DFT results

cubic AlNi4Sb (space group F-43m)
functional: PBEsol
remark: without LO-TO splitting
ω_max(Γ): 392 1/cm

Ta2WZrC4 (space group Cmmm)
functional: LAK
remark: doubtful: it includes the strain energy of another functional's geometry
formation energy from the elements: -0.55 eV atom⁻¹